Simulation summary

Compound	Case	Theory	Remark	¹⁷O quadrupole coupling C_Q (eQV_zz/h) [MHz]
InGaZnO₄ (amorphous, low density, 5.53 g/cm³)	O atom (bonded to 3 In; 3.86 Å from the defect) at an O vacancy (charge +2; the missing O was bonded to 3 In; nearest metals In at 2.3 Å, In at 2.4 Å, In at 3.0 Å, Ga at 3.5 Å and In at 3.6 Å)	LAK on r2SCAN geometries	such values missed their lab check; a learned potential made the glass; includes a lasting rearrangement of the glass	4.13